Calculated properties

| compound | space group | case | method | remark | result |
|---|---|---|---|---|---|
| silicon carbide | F-43m, No. 216 | Li_i at the C core of the Lomer edge dislocation, Burgers vector 1/2⟨110⟩, line along ⟨110⟩, glide plane (001), core structure: 5/7 ring, one defect per 12.3 Å of line | r2SCAN meta-GGA | this method missed its lab check in Si; the crystal between the cell's cores is strongly sheared | E_b to the dislocation (q = +1, E_b > 0 attractive) 1.50 eV |
| silicon | Fd-3m, No. 227 | interstitial H at the Frank partial of vacancy type, Burgers vector 1/3⟨111⟩, line along ⟨110⟩, fault plane (111), core structure: 5/7 ring, with every atom fourfold, one defect per 15.4 Å of line | r2SCAN meta-GGA | this method missed its lab check | segregation energy to the dislocation with E_F at VBM + 0.15 eV, sign chosen so that positive means attraction 0.73 eV; segregation energy to the dislocation with E_F at VBM + 0.54 eV, sign chosen so that positive means attraction 1.05 eV |
| gallium(III) arsenide | F-43m, No. 216 | Mn_Ga at the perfect screw dislocation, Burgers vector 1/2⟨110⟩, line along ⟨110⟩, core structure: glide set, reconstructed with a double period, one defect per 16.0 Å of line | HSE06 on r²SCAN geometries | the same calculation in r2SCAN missed its lab check in Si | segregation energy to the dislocation with E_F at VBM + 0.17 eV, sign chosen so that positive means attraction 0.67 eV; segregation energy to the dislocation with E_F at VBM + 1.16 eV, sign chosen so that positive means attraction 0.52 eV |
| carbon | Fd-3m, No. 227 | interstitial boron atom at a pure-edge Lomer dislocation, Burgers vector 1/2⟨110⟩, line along ⟨110⟩, glide plane (001), core structure: 5/7 ring, one defect per 10.1 Å of line | r2SCAN meta-GGA | this method missed its lab check in Si; the crystal between the cell's cores is strongly sheared | E_b to the dislocation (q = -1, E_b > 0 attractive) 7.61 eV; E_b to the dislocation (q = 0, E_b > 0 attractive) 6.93 eV |
| Ge | Fd-3m | interstitial Fe at the 30° Shockley partial, Burgers vector 1/6⟨112⟩, line along ⟨110⟩, glide plane (111), core structure: glide set, with its core atoms paired along the line, one defect per 16.1 Å of line | dielectric-dependent r²SCAN hybrid on r²SCAN geometries | the same calculation in r2SCAN missed its lab check in Si; an electronic state is unsure | defect–dislocation interaction energy at E_F = E_g/2 above the VBM, attraction counted as positive, charge -1 at the core and +1 in bulk 0.44 eV |